First-principles data

| Crystal | Symmetry | System | Functional | Remark | Result |
|---|---|---|---|---|---|
| In₆P₄SbAs | C2, no. 5 | shear strain of +5.4% between the [100] and [010] directions | DFT (PBE) | - | mean NN distance 2.606 Å; smallest first-neighbour distance of phosphorus 2.572 Å; maximum distance from P to its first-shell neighbors 2.634 Å |
| ScMnNi₂P₂ | Pmn2₁, no. 31 | +3% (001) biaxial strain, out-of-plane dimension fixed | DFT (PBEsol) | - | mean NN distance 2.373 Å; smallest first-neighbour distance of scandium 2.576 Å; maximum distance from Sc to its first-shell neighbors 2.911 Å |
| Cu₂ZnSnS₄ | I-42m, no. 121 | shear strain of +0.75% between the [110] and [001] directions | DFT (PBEsol) | - | mean NN distance 2.304 Å; smallest first-neighbour distance of tin 2.442 Å; maximum distance from Sn to its first-shell neighbors 2.445 Å |
| HfZrSe₃Te | P3m1, no. 156 | -1.5% (0001) biaxial strain, out-of-plane dimension fixed | r2SCAN+D3(BJ) | - | mean NN distance 2.698 Å; smallest first-neighbour distance of selenium 2.637 Å; maximum distance from Se to its first-shell neighbors 2.685 Å |
| P₂Se₃ | - | atomically thin sheet, +2% in-plane uniaxial strain perpendicular to the shortest lattice vector, other dimensions fixed | DFT (PBEsol) | - | mean NN distance 2.291 Å; thickness t measured between outermost atomic centres 2.760 Å; smallest first-neighbour distance of phosphorus 2.282 Å; maximum distance from P to its first-shell neighbors 2.327 Å |
| Ni3Sn3Sb | Cm | +1.5% biaxial strain in the (100) plane, other dimensions held | DFT (PBE) | - | mean NN distance 2.639 Å; smallest first-neighbour distance of tin 2.572 Å; maximum distance from Sn to its first-shell neighbors 3.049 Å |
| ScAlN₂ | P3m1, no. 156 | cell parameters taken from ScGaN₂ | DFT (PBEsol) | - | mean NN distance 1.964 Å; ⟨d⟩ from the Al site to its 4 NNs 1.980 Å |
| La₂Sn | P6₃/mmc, no. 194 | cell parameters taken from La₂Pb | DFT (PBE) | - | mean NN distance 3.377 Å; ⟨d⟩ from the Sn site to its 11 NNs 3.587 Å |
| CuBi₂S₄ | - | atomically thin sheet, cell parameters taken from MnBi₂S₄ | DFT (PBEsol) | - | mean NN distance 2.624 Å; thickness t measured between outermost atomic centres 8.997 Å; ⟨d⟩ from the Cu site to its 6 NNs 2.524 Å |
| InAlSn2O6 | R3 | +1% biaxial strain in the (0001) plane, other dimensions held | DFT (PBEsol) | - | mean NN distance 2.022 Å; smallest first-neighbour distance of tin 2.077 Å; maximum distance from Sn to its first-shell neighbors 2.267 Å |
| Pd₂Se₃S | P2₁, no. 4 | uniaxial ε_[010] = +1%, ε_⊥ = 0 | rev-vdW-DF2 | - | mean NN distance 2.362 Å; smallest first-neighbour distance of sulfur 2.284 Å; maximum distance from S to its first-shell neighbors 2.388 Å |
| AgNO₃ | R-3c, no. 167 | cell parameters taken from NaNO₃ | DFT (PBEsol) | - | mean NN distance 1.492 Å; ⟨d⟩ from the Ag site to its 6 NNs 2.391 Å |
| MgCdCl₄ | - | atomically thin sheet, +1.5% equibiaxial in-plane strain | DFT (PBEsol) | - | mean NN distance 2.547 Å; thickness t measured between outermost atomic centres 2.868 Å; smallest first-neighbour distance of chlorine 2.495 Å; maximum distance from Cl to its first-shell neighbors 2.661 Å |
| Ba2RuSnO6 | P4/mmm | +1% biaxial strain in the (001) plane, other dimensions held | DFT (PBEsol) | - | mean NN distance 2.187 Å; smallest first-neighbour distance of tin 2.026 Å; maximum distance from Sn to its first-shell neighbors 2.098 Å |
| cubic perovskite SrCoO₃ | Pm-3m, no. 221 | -2.4% (001) biaxial strain, out-of-plane dimension fixed | DFT (PBE) | - | mean NN distance 2.034 Å; smallest first-neighbour distance of strontium 2.644 Å; maximum distance from Sr to its first-shell neighbors 2.677 Å |
| Ta6SnGe | Pm-3 | +1.5% biaxial strain in the (001) plane, other dimensions held | DFT (PBEsol) | - | mean NN distance 2.675 Å; smallest first-neighbour distance of germanium 2.910 Å; maximum distance from Ge to its first-shell neighbors 2.936 Å |
| SrCdP | P-6m2, no. 187 | cell parameters taken from SrInP | DFT (PBE) | - | mean NN distance 2.960 Å; ⟨d⟩ from the Cd site to its 3 NNs 2.706 Å |
| Pt₃Pd₂Ni₂ | R3m, no. 160 | cell parameters taken from Co₃Pd₂Ni₂ | DFT (PBE) | - | mean NN distance 2.514 Å; ⟨d⟩ from the Pt site to its 12 NNs 2.650 Å |
| TiWTe₈ | P422, no. 89 | cell parameters taken from HfWTe₈ | DFT (PBEsol) | - | mean NN distance 2.824 Å; ⟨d⟩ from the Ti site to its 8 NNs 2.866 Å |
| SnCdSeTe | Pm, no. 6 | cell parameters taken from SnGeSeTe | r2SCAN+rVV10 | - | mean NN distance 2.821 Å; ⟨d⟩ from the Cd site to its 3 NNs 2.869 Å |
| zeta′-Au₅Sn | - | +1.5% (0001) biaxial strain, out-of-plane dimension fixed | r2SCAN meta-GGA | doubtful: the k-mesh, or the interpolation on it, may be too coarse | mean NN distance 2.954 Å; smallest first-neighbour distance of tin 2.999 Å; maximum distance from Sn to its first-shell neighbors 3.000 Å |
| SiBr3 | C2/m | +3.38% shear strain between [100] and [010] | r2SCAN+D3(BJ) | - | mean NN distance 2.202 Å; smallest first-neighbour distance of silicon 2.200 Å; maximum distance from Si to its first-shell neighbors 2.326 Å |
| Ta2O5 | Cmmm | -1.5% biaxial strain in the (010) plane, other dimensions held | DFT-LDA | - | mean NN distance 1.908 Å; smallest first-neighbour distance of tantalum 1.886 Å; maximum distance from Ta to its first-shell neighbors 2.182 Å |
| InGaAl₂S₅O | P1, no. 1 | +3% (001) biaxial strain, out-of-plane dimension fixed | DFT (PBEsol) | - | mean NN distance 2.172 Å; smallest first-neighbour distance of indium 2.081 Å; maximum distance from In to its first-shell neighbors 2.741 Å |
| NiTe | - | atomically thin sheet, +2.4% equibiaxial in-plane strain | DFT (PBE) | - | mean NN distance 2.496 Å; thickness t measured between outermost atomic centres 3.534 Å; smallest first-neighbour distance of tellurium 2.496 Å; maximum distance from Te to its first-shell neighbors 2.520 Å |
| Li4MgCdO4 | C2/m | on the lattice of Li4MgGeO4 | DFT (PBEsol) | - | mean NN distance 1.901 Å; ⟨d⟩ from the Cd site to its 4 NNs 2.142 Å |
| TaSnS₂Se₂ | - | atomically thin sheet, -0.8% equibiaxial in-plane strain | DFT-LDA | - | mean NN distance 2.501 Å; thickness t measured between outermost atomic centres 3.145 Å; smallest first-neighbour distance of sulfur 2.432 Å; maximum distance from S to its first-shell neighbors 2.637 Å |
| ScYAlN₃ | P3m1, no. 156 | cell parameters taken from ScInAlN₃ | DFT-LDA | - | mean NN distance 2.156 Å; ⟨d⟩ from the Y site to its 6 NNs 2.294 Å |
| CaSnZr₂O₆ | P4/mmm, no. 123 | cell parameters taken from PbSnZr₂O₆ | DFT (PBE) | - | mean NN distance 2.253 Å; ⟨d⟩ from the Ca site to its 12 NNs 2.917 Å |
| Nb₂Te₃Se | - | atomically thin sheet | DFT (PBE) | - | mean NN distance 2.706 Å; thickness t measured between outermost atomic centres 3.767 Å; lattice constant a 3.616 Å; cell length b 6.245 Å; ⟨d⟩ from the Nb site to its 6 NNs 2.760 Å |
| Sr₂GaNbO₆ | P4/mmm, no. 123 | shear strain of +2.4% between the [100] and [001] directions | DFT (PBEsol) | - | mean NN distance 2.091 Å; smallest first-neighbour distance of oxygen 1.943 Å; maximum distance from O to its first-shell neighbors 2.025 Å |
| YSc₂In₂N₅ | R3m, no. 160 | +2.4% (0001) biaxial strain, out-of-plane dimension fixed | DFT-LDA | - | mean NN distance 2.312 Å; smallest first-neighbour distance of indium 2.331 Å; maximum distance from In to its first-shell neighbors 2.358 Å |